Simulation summary

Crystal, System, Method, Remark, s-orbital spin population in the atom's PAW sphere [electrons], p spin population ρ_p inside the atom's PAW sphere [electrons]
amorphous InGaZnO4 (a-InGaZnO4), "O atom (neighbours Ga at 1.83 Å (which has 4 O), Zn at 1.89 Å (4 O), Zn at 2.20 Å (4 O), In at 2.30 Å (6 O); 2.82 Å from the defect) at an O vacancy holding two H (charge +1; as two H on metals; the missing O was bonded to 1 Ga and 2 Zn; nearest metals Zn at 1.7 Å, Zn at 2.6 Å, Ga at 3.5 Å, Zn at 3.5 Å and Zn at 3.5 Å)", DFT-r2SCAN, a learned potential made the glass; this form is never the stable one in HSE06, 0.003, 0.039